With r²SCAN+rVV10, we obtain for guanajuatite (bismuth selenide) an avg. Bader vol. (Bi) of 24.8 Å^3 and an avg. Bader vol. (Se) of 30.9 Å^3.